Computed values

Ca2Co2NSi (No. 71), (010) plane strained biaxially by -1% / PBEsol / N(E) within ~0.2 eV of E_F: 0.512 states/eV per atom / E_strained − E_unstrained: 1.911 meV per atom / ⟨σ_∥⟩ (tension positive): -1.880 GPa
Al6N5As (R3), +1% biaxial strain in the (0001) plane / AM05 / theoretical minimum direct band gap: 2.064 eV
KNaPRb (No. 186) / HSE06 / onset energy of strong light absorption (abs. coeff. 10/μm): 2.106 eV / R(589 nm): 27.25 % / RI at 589 nm: 3.107 / Im(ñ) at 589 nm: 0.464 / RI at 193 nm: 0.728 / Im(ñ) at 193 nm: 1.048
ReMoPSb3 (Cm) / MACE-MPA-0 (machine-learned potential) / Hill-averaged shear modulus G_H: 49.62 GPa / isotropic Young's modulus in the Voigt–Reuss–Hill (VRH) scheme: 130.1 GPa / ν_VRH: 0.311 / polycrystalline longitudinal sound velocity: 4.321 km/s / transverse wave speed c_T in a polycrystalline solid: 2.261 km/s / Debye temperature (elastic): 280.5 K
InO7Pb2Y (No. 74) / optB88-vdW / theoretical band gap E_g: 0.32 eV
K4Cd4As2BiSb (I4mm), -3.6% biaxial strain in the (110) plane / HSE06 / a: 6.619 Å / c-axis length: 15.85 Å / density ρ: 5.204 g/cm^3 / average nearest-neighbor distance ⟨d_NN⟩: 3.034 Å / min. K–1NN distance: 3.417 Å / largest K–ligand distance in the first coordination shell: 3.783 Å
ZrCrIr6 (P4/mmm) / PBEsol+DMFT / largest paramagnetic-state d-shell local moment at long times: 0.736 Bohr magnetons / maximum equal-time d-shell moment: 2.184 Bohr magnetons / quasiparticle mass enhancement 1/Z: 1.259
C2H4S2 (No. 33), +0.75% shear deformation between [010] and [100] / r2SCAN+D4 / shear stress: 0.018 GPa